Task: estimate the PET-MAD-S 1.6 (machine-learned potential) result for N6Nb3Ta2Zr [No. 8] (uniaxially strained by +1.5% along [001], zero transverse strain).
Answer: energy relative to the unstrained cell 3.554 meV/atom and uniaxial stress, positive in tension 6.821 GPa

Task: estimate the DFT (r2SCAN) result for MoO9W2 [No. 65] (uniaxially strained by +3% along [001], zero transverse strain).
Answer: energy relative to the unstrained cell 22.32 meV/atom and uniaxial stress, positive in tension 15.18 GPa

Q: What does EAM (force field) give for W3Mo2 [C2/m] (+1% biaxial strain in the (010) plane)?
A: The energy relative to the unstrained cell is 4.889 meV/atom and the mean in-plane stress, positive in tension is 4.852 GPa.

Task: estimate the PET-MAD-S 1.6 (machine-learned potential) result for AlLiLu4Se8 [No. 216] ((110) in-plane biaxial strain of -1.2%).
Answer: energy relative to the unstrained cell 2.248 meV/atom and mean in-plane stress, positive in tension -1.148 GPa